First-principles data

When a Cs_{Ba} center in tetragonal InAg2MgBa [I-4m2] (on 1 of 5 sublattice sites) is calculated with r2SCAN+SOC (remark: doubtful: it includes the strain energy of another functional's geometry), the substitution energy is 1.75 eV.
When hexagonal RhTiP(10-10) [P-62m] (t_film = 21.5 Å) is calculated with SevenNet-l3i5 (machine-learned potential), the surface energy is 1.19 J/m2.
When an Au_{Zn} center in triclinic Ga2ZnSSe3 [P1] (on 1 of 5 sublattice sites) is calculated with DFT (PBEsol), the substitution energy is 2.19 eV.
We ran HSE06 hybrid DFT on tetragonal Sc5Sb4Te(001) [I4/m] (t_film = 11.6 Å) (remark: doubtful: it includes the strain energy of another functional's geometry) and found that its surface energy is 0.51 J/m2.
When tetragonal RhYPO(100) [P4/nmm] (t_film = 7.8 Å) is calculated with DFT-LDA, the density of states within about 0.2 eV of the Fermi level is 0.234 states/eV per atom.
When a Sn_{Ge} center in L12 Ni3Ge (on 1 of 8 sublattice sites) is calculated with SevenNet-l3i5 (machine-learned potential), the substitution energy is 0.45 eV.
When Sb substituting for Te in MoSTe [P-6m2] (1 in 8) is calculated with r2SCAN+D3(BJ), the lattice constant a is 3.308 Å, the lattice constant c is 13.37 Å, the mean distance from the doped site to its 3 nearest neighbours is 2.761 Å and the change in volume per atom is -0.889 %.
When an In_{Al} center (5-fold site) in orthorhombic Al2Ag2Y [Cmme] (on 1 of 12 sublattice sites) is calculated with OFR2, the density of states within about 0.4 eV of the Fermi level is 0.496 states/eV per atom.
We ran r2SCAN meta-GGA on a Zn_{Sn} center (next to 6 In and 6 Sn) in orthorhombic Sn5In7 [Pmm2] (on 1 of 15 sublattice sites) and found that its substitution energy is 0.16 eV.
When a neutral V_{Au} center (next to 7 Au, 1 Ba and 6 Pd) in monoclinic Au7Pd5Ba [C2] (26-atom cell, chemical potentials of the pure elements) is calculated with r2SCAN meta-GGA, the defect formation energy is 1.01 eV.
We ran DFT (PBEsol) on a neutral O_{i} center in orthorhombic ordered Hf2.5Ti2.5Ge3 [Amm2] (calculated in a cell of 32 atoms) and found that its density of states within about 0.4 eV of the Fermi level is 0.563 states/eV per atom.
When tetragonal Al3Fe4Ta(110) [P4/mmm] (t_film = 4.1 Å) is calculated with DFT (PBEsol), the density of states within about 0.2 eV of the Fermi level is 1.018 states/eV per atom and the largest spin moment on one atom is 2.098 μB.
We ran vdW-DF2 on a neutral V_{Zn} center (site 2 of 2) in tetragonal Zn2Co2Ir2TiZr [P-4m2] (32-atom cell, chemical potentials of the pure elements) (remark: doubtful: it includes the strain energy of another functional's geometry) and found that its defect formation energy is 0.85 eV.
When a neutral Hf_{i} center in trigonal VHf2Ba3O9 [P-3m1] (30-atom cell, chemical potentials of the pure elements) is calculated with SOGGA (remark: doubtful: it includes the strain energy of another functional's geometry), the defect formation energy is 4.45 eV.
When a neutral Th vacancy (6-fold site) in Th3N4 [R-3m] (28-atom cell) is calculated with r2SCAN meta-GGA, the mean outward shift of the defect site's first shell of neighbours is 0.402 Å and the largest shift of a host atom is 0.403 Å.
When MnGeCl4 [C2/m] is calculated with r2SCAN+rVV10 (remark: doubtful), the mean electron mass is 1.87 m_e.